{"compound": "gas-phase silyl-transfer TS leading from the reactants VOCl3 and Si2Cl6 to the products VO(SiCl3)Cl2 and SiCl4", "system": "singlet path", "method": "ωB97X-D3(BJ)", "length of the breaking V–Cl bond [Å]": 2.42, "MBO(V–Cl) for the breaking bond": 0.62, "scissile Si–Si bond length [Å]": 2.73, "MBO(Si–Si) for the bond being broken": 0.38, "V···Si separation in the nascent bond [Å]": 2.77, "MBO of the forming V–Si bond": 0.45}